Simulation summary

When the Y2Ti2O5S2 (101) surface (I4/mmm, No. 139) (3.7 Å thick film) is calculated with EV93, the E_vac − E_CBM is 3.71 eV.
We ran rev-vdW-DF2 on a 2D form of ZrP2O6F2 (P-3m1, No. 164) (2L) and found that its E_vac − E_CBM is 3.95 eV.
We ran HISS on a 2D form of Ga3TeSeS (remark: doubtful) and found that its E_vac − E_CBM is 3.40 eV.
We ran DFT-HSE06 on the PbSn2S2Se (110) surface (Cmc2_1, No. 36) (11.3 Å thick film) (remark: doubtful: the cell's symmetry or starting geometry may have kept it from a lower structure) and found that its E_vac − E_CBM is 3.17 eV.
When the IrPTe (001) surface (P2_13, No. 198) (6.0 Å thick film) is calculated with DFT (LDA), the E_vac − E_CBM is 4.73 eV.
We ran EV93 on the ZnHfN2 (110) surface (I-42d, No. 122) (5.0 Å thick film) and found that its E_vac − E_CBM is 2.40 eV.
We ran DFT-r2SCAN on the Ba4P2O (110) surface (Cmce, No. 64) (13.0 Å thick film) and found that its E_vac − E_CBM is 1.23 eV.
We ran r2SCAN+rVV10 on the ordered AlP0.6As0.2Sb0.2 (11-20) surface (R3m, No. 160) (8.0 Å thick film) and found that its E_vac − E_CBM is 4.27 eV.
We ran N12-SX on Se at the F position (2-fold site) in a sheet of PtOF2 (1-in-16 replacement) (remark: doubtful) and found that its E_vac − E_CBM is 6.71 eV.
When the ordered Ba0.5Ca0.5As (11-20) surface (P-6m2, No. 187) (11.8 Å thick film) is calculated with HISS+SOC, the E_vac − E_CBM is 2.72 eV.
We ran WC on the TlIn4I5 (100) surface (Immm, No. 71) (4.8 Å thick film) and found that its E_vac − E_CBM is 2.47 eV.
When the hexagonal La2O2S (11-20) surface (P-3m1, No. 164) (4.0 Å thick film) is calculated with DFT-r2SCAN, the E_vac − E_CBM is 1.52 eV.